DFT results

| crystal | symmetry | functional | formation energy [eV atom⁻¹] |
|---|---|---|---|
| BaSnTe₂ | R-3m, no. 166 | WC | -0.97 |